Computed values

formula; space group; case; functional; result
KCu4Se3; P4/mmm; -; optB88-vdW; density of states within about 0.4 eV of the Fermi level 0.481 states/eV per atom
B2 CoFe; Pm-3m; (110) surface, 5.9 Å film; PBEsol; "density of states within about 0.2 eV of the Fermi level 0.765 states/eV per atom; largest spin moment on one atom 2.816 μB"